Simulation summary

Crystal & Symmetry & System & Method & Remark & Result \\
\hline
extra tungsten atom in a borosilicate glass with four B to 15 Si atoms & - & average of the lowest-energy sites of the cells & DD-PBE0 on r2SCAN geometries & not checked against measurements; the glass is a bond-switching model & charge-state transition level (+3/+2) referenced to the VBM 2.89 eV; charge-state transition level (+2/0) referenced to the VBM 5.38 eV \\
ordered Mg0.5Zn0.5Se & No. 115 & Y incorporated on the Zn sublattice, alloy with ordered site occupancies & HSE06 + a hydrogenic model with r2SCAN's band mass & the host's gap may be too narrow; this method missed its lab check & charge-state transition level (+1/0) referenced to the VBM 2.90 eV; charge-state transition level (+1/0) under the CBM 0.04 eV \\
Ta substituting for Hf next to a S vacancy in free-standing monolayer 1T-HfS2 & - & - & rev-vdW-DF2 & a carrier spreads over the cell; such values missed their lab check & charge-state transition level (+1/0) referenced to the VBM 0.98 eV; charge-state transition level (+1/0) under the CBM 0.24 eV; position of the +1/0 defect transition level relative to E_vac -5.54 eV \\
monoclinic HfO2 & P21/c & F on O's site next to Sc on Hf's site, in its lowest form at each charge & HSEsol & one charge would lose its carrier to a band; not checked against measurements & charge-state transition level (0/−1) referenced to the VBM 5.68 eV; pressure coefficient of ε(0/-1) − E_V 25 meV/GPa; linear pressure coefficient of E_CBM − ε(0/-1) -14 meV/GPa \\
θ-Al2O3 & C2/m & N on O's site, on the O site with 3 Al neighbours at a mean 1.79 Å, net spin 0 μB at charge +1 and 1 μB at charge 0 & DD-r2SCAN & - & charge-state transition level (+1/0) referenced to the VBM 2.12 eV; charge-state transition level (+1/0) under the CBM 6.53 eV \\
ordered Mg0.25Zn0.75Se & No. 215 & Sr incorporated on the Mg sublattice, alloy with ordered site occupancies & hybrid DFT (HSE06) & a charge may not be stable; the host's gap may be too narrow & charge-state transition level (+2/0) referenced to the VBM 0.02 eV; charge-state transition level (+2/0) under the CBM 2.62 eV \\
ordered Hf0.5Zr0.5O2 & No. 4 & Pt incorporated on the Zr sublattice, alloy with ordered site occupancies & hybrid DFT (HSE06) & spin-orbit coupling matters here, and is left out; less sure for a partly filled d or f shell; a charge may not be stable; the host's gap may be too narrow & charge-state transition level (0/−1) referenced to the VBM 2.88 eV; charge-state transition level (0/−1) under the CBM 2.86 eV; charge-state transition level (−1/−2) referenced to the VBM 3.04 eV; charge-state transition level (−1/−2) under the CBM 2.69 eV \\
beta-Ga2O3 & No. 12 & Cd incorporated on the Ga sublattice, global-minimum configuration found for each charge state & hybrid DFT (HSE06) & not checked against measurements & charge-state transition level (0/−1) referenced to the VBM 0.92 eV; pressure coefficient of ε(0/-1) − E_V 11 meV/GPa; linear pressure coefficient of E_CBM − ε(0/-1) 35 meV/GPa \\
rhombohedral LaAlO3 & No. 167 & Ni interstitial & DD-RSH-CAM & a lower state may be missing; less sure for a partly filled d or f shell; r2SCAN misplaces the host's 4f levels; the carriers may be the host's own; a charge may not be stable; the host's gap may be too wide; this method missed its lab check & charge-state transition level (+4/+2) referenced to the VBM 0.55 eV; charge-state transition level (+4/+2) under the CBM 5.86 eV \\
4H-SiC & P63mc & Be on Si's site next to Ga on Si's site, in its lowest form at each charge & HSEsol & the spin is unsure; not checked against measurements & charge-state transition level (0/−1) referenced to the VBM 0.36 eV; pressure coefficient of ε(0/-1) − E_V 1 meV/GPa; linear pressure coefficient of E_CBM − ε(0/-1) 1 meV/GPa \\
cubic BAs & F-43m & Sb on B's site, in its lowest form at each charge & hybrid DFT (HSE06) & not checked against measurements & charge-state transition level (+2/+1) referenced to the VBM 0.99 eV; pressure coefficient of ε(+2/+1) − E_V -1 meV/GPa; linear pressure coefficient of E_CBM − ε(+2/+1) -6 meV/GPa \\
zinc-blende InSb & F-43m & Ca on In's site & DD-RSH-CAM & an unsure finite-size correction; spin-orbit coupling matters here, and is left out; may be too deep; a less sure level; this method missed its lab check & charge-state transition level (0/−1) referenced to the VBM 0.17 eV; charge-state transition level (0/−1) under the CBM 0.26 eV \\
beta-Si3N4 & - & pair made of Ge incorporated on the Si sublattice and Ge incorporated on the Si sublattice, total spin moment of 1 μB in the -1 charge state and 0 μB in the -2 charge state, with a metastable structure in the -1 charge state & HISS & it has rearranged away from the named sites; one charge is never the lowest (negative U); this method missed its lab check & charge-state transition level (−1/−2) referenced to the VBM 3.85 eV; charge-state transition level (−1/−2) under the CBM 2.78 eV \\
α-Ge & - & pair made of S at a substitutional site and C at a substitutional site, overall spin moment 1 μB when the defect charge is +1, 0 μB when it is 0 & DFT (r2SCAN) & this method missed its lab check & charge-state transition level (+1/0) referenced to the VBM 0.09 eV; charge-state transition level (+1/0) under the CBM 0.36 eV \\
MgO & Fm-3m & Au on Mg's site, net spin 2 μB at charge +1 and 1 μB at charge 0 & hybrid DFT (HSE06) & the spin is unsure & charge-state transition level (+1/0) referenced to the VBM 2.41 eV; charge-state transition level (+1/0) under the CBM 4.13 eV \\
InAl3P4 & P-43m & Re on Al's site, an ordered alloy & DD-RSH-CAM & spin-orbit coupling matters here, and is left out; less sure for a partly filled d or f shell & charge-state transition level (+2/+1) referenced to the VBM 0.37 eV; charge-state transition level (+2/+1) under the CBM 2.18 eV; charge-state transition level (+1/0) referenced to the VBM 1.01 eV; charge-state transition level (+1/0) under the CBM 1.54 eV; charge-state transition level (0/−1) referenced to the VBM 2.14 eV; charge-state transition level (0/−1) under the CBM 0.41 eV \\
ferroelectric LiTaO3 & R3c & Ce on Ta's site & G0W0 from r2SCAN + r2SCAN relaxation energies & less sure for a partly filled d or f shell; the host's gap is unsure; a doubtful quasiparticle; not converged with the cell's size; not checked against measurements & charge-state transition level (+1/−1) referenced to the VBM 1.04 eV \\
ZrSiO4 & I41/amd & Se on O's site & hybrid DFT (HSE06) & an unsure finite-size correction; the host's gap may be too narrow & charge-state transition level (+6/+4) referenced to the VBM 1.18 eV; charge-state transition level (+6/+4) under the CBM 5.28 eV \\
wurtzite GaN & - & pair made of a missing Ga atom and In incorporated on the Ga sublattice, overall spin moment 3 μB when the defect charge is 0, 2 μB when it is -1 & DD-r2SCAN & the spin is unsure & charge-state transition level (0/−1) referenced to the VBM 1.65 eV; charge-state transition level (0/−1) under the CBM 2.04 eV \\
Ge4SeS3 & P-1 & K on Ge's site, an ordered alloy, on the 2i site with 3 S neighbours at a mean 2.44 Å & r2SCAN+rVV10 with HSE06 band edges + a hydrogenic model with r2SCAN's band mass & this method missed its lab check & charge-state transition level (0/−1) referenced to the VBM 0.04 eV; charge-state transition level (0/−1) under the CBM 1.57 eV \\
zincblende GaAs & - & pair made of a missing Ga atom and Se incorporated on the As sublattice, global-minimum configuration found for each charge state & DD-r2SCAN & - & charge-state transition level (−1/−2) referenced to the VBM 0.52 eV; pressure coefficient of ε(-1/-2) − E_V -7 meV/GPa; linear pressure coefficient of E_CBM − ε(-1/-2) 121 meV/GPa \\
sphalerite ZnSe & - & Pd interstitial & r2SCAN with HSE06 band edges & a lower state may be missing; less sure for a partly filled d or f shell; a charge may not be stable; the host's gap may be too narrow & charge-state transition level (+2/+1) referenced to the VBM 0.00 eV; charge-state transition level (+2/+1) under the CBM 2.42 eV \\
diamond cubic Si & No. 227 & pair made of a native Si interstitial and Al at a substitutional site, overall spin moment 1 μB when the defect charge is +2, 0 μB when it is +1 & DFT (r2SCAN) & it has rearranged away from the named sites; one charge would lose its carrier to a band; this method missed its lab check & charge-state transition level (+2/+1) referenced to the VBM -0.03 eV; charge-state transition level (+2/+1) under the CBM 0.80 eV \\
MgZn7Se8 & F-43m & interstitial K, an ordered alloy & r2SCAN with HSE06 band edges + a hydrogenic model with r2SCAN's band mass & a lower state may be missing; the host's gap may be too narrow & charge-state transition level (+1/0) referenced to the VBM 2.47 eV; charge-state transition level (+1/0) under the CBM 0.02 eV \\